DFT results

crystal	functional	r(B-Ge) between the central atom and the ligand [angstrom]	r(B-Cl) between the central atom and the ligand [angstrom]	intrinsic atomic orbital charge on the central B [e]	q_Bader(B), central atom [e]
gaseous B(GeH3)Cl2	PBE0-D3(BJ)	2.059	1.742	-0.03	1.22